First-principles data

| formula | symmetry | system | method | remark | result |
|---|---|---|---|---|---|
| BaIrSiO₆ | P312 | +2% uniaxial strain along [11-20] | r2SCAN+rVV10 | - | density of states within about 0.2 eV of the Fermi energy 0.207 states/eV per atom; spin polarisation near the Fermi level 61.74 %; maximum spin magnetic moment on a single atom 1.246 μ_B; strain energy 2.672 meV/atom; uniaxial stress (tension positive) 3.137 GPa |
| Sr2Mg2SiGe | P4mm | - | WC | - | density of states within about 0.2 eV of the Fermi energy 0.098 states/eV per atom |
| Mg-Ir-Ni-In compound Mg₄IrNiIn₂ | P-6m2 | - | HSE12s | - | density of states within about 0.2 eV of the Fermi energy 0.446 states/eV per atom |
| Cr-Co compound CrCo₅ | P-62m | - | PBEsol+SOC | doubtful | density of states within about 0.2 eV of the Fermi energy 1.081 states/eV per atom; maximum spin magnetic moment on a single atom 1.244 μ_B; maximum absolute m_orb over all atomic sites 0.042 μ_B |
| V-Mo compound V₃Mo₂ | I4/mmm | on the lattice of Ti3Mo2 | HSE06 | - | density of states within about 0.2 eV of the Fermi energy 0.943 states/eV per atom |
| Si4C3Ge | P-43m | - | LAK | - | density of states within about 0.2 eV of the Fermi energy 0.092 states/eV per atom |
| Nb2CrMn | Fm-3m | +2% uniaxial strain along [001], other dimensions held | HISS | - | density of states within about 0.2 eV of the Fermi energy 0.505 states/eV per atom; mean carrier speed at the Fermi energy 5.792 10⁵ m/s; strain energy 7.859 meV/atom; uniaxial stress (tension positive) 8.627 GPa |
| Sc2TiZn6 | P6/mmm | - | GGA-PBEsol | - | density of states within about 0.2 eV of the Fermi energy 0.735 states/eV per atom; spin polarisation near the Fermi level -9.01 %; Hill shear modulus 65.42 GPa; VRH Young's modulus 160.0 GPa; C11 214.2 GPa; C12 52.86 GPa |
| Sr2TiRuO6 | I4/m | at 5 GPa | TM | - | density of states within about 0.2 eV of the Fermi energy 0.219 states/eV per atom; spin polarisation near the Fermi level -94.96 %; maximum spin magnetic moment on a single atom 1.366 μ_B |
| Pd-In compound Pd₃In | Pm-3m | +0.75% biaxial strain in the (111) plane | GGA-PBEsol | - | density of states within about 0.2 eV of the Fermi energy 0.834 states/eV per atom; mean carrier speed at the Fermi energy 3.468 10⁵ m/s; strain energy 1.531 meV/atom; mean in-plane stress (negative in compression) 2.044 GPa |
| Ti-Ir-Cu compound TiIr₂Cu | I4/mmm | - | HSE06 | - | density of states within about 0.2 eV of the Fermi energy 0.583 states/eV per atom; mean carrier speed at the Fermi energy 4.846 10⁵ m/s |
| CuNb₂S₅O | P1 | +1.5% uniaxial strain along [010] | GGA-PBEsol | - | density of states within about 0.2 eV of the Fermi energy 0.294 states/eV per atom; strain energy 0.744 meV/atom; uniaxial stress (tension positive) 0.770 GPa |
| Ti-Pt-Li-In compound Ti₂PtLiIn₂ | P-6m2 | - | BEEF-vdW | - | density of states within about 0.2 eV of the Fermi energy 0.911 states/eV per atom |
| Sr-Cu-Ir-In compound Sr₂CuIrIn₄ | Amm2 | - | HSEsol | - | density of states within about 0.2 eV of the Fermi energy 0.390 states/eV per atom |
| Zr₃CN₂ | Immm | - | LDA | - | density of states within about 0.2 eV of the Fermi energy 0.292 states/eV per atom |
| Zr2Ir3Al2 | R-3m | - | optB88-vdW | - | density of states within about 0.2 eV of the Fermi energy 0.276 states/eV per atom |